{"formula": "Ga8N3P3Sb2", "sg": "Pm, #6", "case": "neutral vacant gallium site (Va(Ga)) (site 2 of 8), 32-atom supercell, elemental reference states", "xc": "PBEsol", "defect formation energy [eV]": 2.3}
{"formula": "InGa2As3", "sg": "P-4m2, #115", "case": "neutral indium antisite on the gallium site (In(Ga)) (site 2 of 3), 24-atom supercell, elemental reference states", "xc": "r²SCAN", "defect formation energy [eV]": 0.2}
{"formula": "NbFeSe2", "sg": "P2_1/c, #14", "xc": "GAM", "remark": "doubtful: it includes the strain energy of another functional's geometry", "energy of formation [eV per atom]": -0.2}
{"formula": "RhPoAt", "sg": "C2/m", "xc": "r²SCAN+D3(BJ)", "energy of formation [eV per atom]": -0.4}
{"formula": "Ag2CrO2", "sg": "P-3m1", "xc": "PBEsol+DMFT", "largest lasting moment of a d shell in the paramagnet [μB]": 2.890, "largest instantaneous moment of a d shell [μB]": 3.050}
{"formula": "Ir8Co", "sg": "I4/mmm, #139", "xc": "r²SCAN+rVV10", "calculated band gap [eV]": 0.0}
{"formula": "In2Ga2S3Te3", "case": "Se substituting for S (site 1 of 3) in a sheet, 1 in 6", "xc": "r²SCAN", "substitution energy [eV]": 0.1}
{"formula": "Fe7Al4Ge6", "sg": "Im-3m", "case": "Mn substituting for Fe (6-fold site), 1 in 14", "xc": "PBEsol", "remark": "doubtful", "net spin moment of the cell [μB]": 17.86}
{"formula": "Ag2HgBr4", "sg": "I-42m", "xc": "PBEsol", "energy of formation [eV per atom]": -0.5}
{"formula": "HfH2Se2", "sg": "C2/m", "case": "(110) surface, 13.2 Å film", "xc": "mBEEF", "ionization potential [eV]": 6.8}
{"formula": "Cr2TeO6", "case": "film, in (001) orientation,, thickness ≈ 9 Å, Se substituted for the outermost O", "xc": "HSE12s", "calculated band gap [eV]": 0.0}
{"formula": "Ca4Mg3", "sg": "R-3, #148", "xc": "PBEsol", "elastic constant C33 [GPa]": 52.68, "elastic constant C44 [GPa]": 9.38, "Poisson's ratio (Hill average)": 0.313, "longitudinal speed of sound in a polycrystal [km/s]": 4.677, "transverse speed of sound in a polycrystal [km/s]": 2.438, "elastic Debye temperature [K]": 256.7}
{"formula": "Ag3Cu2", "sg": "P4/mmm, #123", "xc": "PBEsol", "energy of formation [eV per atom]": 0.1}
{"formula": "(11-20) AuAg4In surface", "sg": "P3m1, #156", "case": "t_film = 4.4 Å", "xc": "r²SCAN", "remark": "doubtful", "density of states within about 0.2 eV of the Fermi level [states/eV per atom]": 0.335}
{"formula": "TlCrOsO6", "sg": "P312, #149", "case": "neutral chromium interstitial (Cr(i)), 27-atom supercell, elemental reference states", "xc": "optPBE-vdW", "defect formation energy [eV]": -3.0}
{"formula": "ZrGa2Al3", "sg": "C2/c", "case": "(001) surface, 3.9 Å film", "xc": "PBEsol", "density of states within about 0.2 eV of the Fermi level [states/eV per atom]": 0.424}
{"formula": "Ag3AsS4", "sg": "Pmn21", "case": "(100) surface, 3.9 Å film", "xc": "r²SCAN", "ionization potential [eV]": 5.7}
{"formula": "MnFeB2", "sg": "Pmc2_1, #26", "xc": "PET-OMat-S (machine-learned potential)", "volume [Å³ per atom]": 8}
{"formula": "chalcopyrite ZnGeP2", "sg": "I-42d, #122", "case": "cobalt-for-zinc substitution (Co(Zn)), 1/8 substitution", "xc": "r²SCAN+rVV10", "substitution energy [eV]": 0.7}
{"formula": "RuNi4Ga5", "sg": "P4/mmm, #123", "xc": "MACE-MPA-0 (machine-learned potential)", "lowest optical phonon at the zone centre (negative if imaginary) [cm⁻¹]": 59.56}
{"formula": "Zr2S3Se", "sg": "C2/m, #12", "case": "2D sheet, 2-layer slab", "xc": "r²SCAN+rVV10", "electron affinity [eV]": 5.3}
{"formula": "(1 0 0) LiBaGaP2 surface", "sg": "C2/m, #12", "case": "t_film = 16.2 Å", "xc": "r²SCAN+D3(BJ)-ATM", "remark": "doubtful: it includes the strain energy of another functional's geometry", "surface energy [J/m²]": 1.1}
{"formula": "(1 0 0) Ti2PdSi2 surface", "sg": "P4/mbm, #127", "case": "t_film = 6.2 Å", "xc": "r²SCAN+SOC", "calculated band gap [eV]": 0.0}
{"formula": "(11-20) FeCo3Pd2 surface", "sg": "P3m1, #156", "case": "t_film = 6.5 Å", "xc": "r²SCAN", "work function [eV]": 4.4}